First-principles data

amorphous oxide of In and Zn in the atomic ratio 1:1, In atom (bonded to 5 O; 3.87 Å from the defect) at an O vacancy with one H 2.3 Å away (charge -1; as H on metal; the missing O was bonded to 1 In and 3 Zn; the metals nearest to the vacant site are In at 1.5 Å, Zn at 1.7 Å, Zn at 1.9 Å, Zn at 2.4 Å and Zn at 3.4 Å); HSE06 on r²SCAN geometries (remark: such values missed their lab check, which had only other elements; a learned potential made the glass; it may ionize in a larger cell; metals trap two of the electrons, and in HSE06 such forms are almost never as stable as charge +1); quadrupole coupling constant C_Q of ¹¹⁵In: 259 MHz
As dangling bond (backed by two Ga and one Al) with added SH near the interface of Al2O3 on As-terminated GaAs(001), site in GaAs, distance to interface 2 = 1.0 Å, lower (001) face with As termination, next to Al2O3; DFT-HSE06 (remark: one site in one model; the site was built around H, so may be tight; a lower structure may be missing; the passivant also bonds to other atoms; not checked against measurements); passivation reaction energy (negative if exothermic) exchanging atoms with orthorhombic S8 and H2 molecules (Fermi level at mid-gap of GaAs): 0.22 eV; passivation ΔE (exothermic negative) for reaction with H2S giving off 1/2 H2, Fermi level at gap center of GaAs: 0.65 eV
encounter complex of ReCl5 and (CH3)2NNH2 in the gas-phase protolysis yielding Re(CH3N(CH3)NH)Cl4 and HCl, 2S+1 = 3; ωB97X-D3(BJ); d(H–Cl) for the bond formed by the reaction: 2.82 Å; Mayer bond order for the hydrogen–chlorine bond established in the course of the reaction: 0.00
gas-phase ion-pair formation e⁻ + V(tBu)Cl3 → V(tBu)Cl2⁺ + Cl⁻ + e⁻; PBE0-D3(BJ)//ωB97X-D3(BJ) (remark: not checked against measurements); 0 K thermochemical threshold energy: 7.70 eV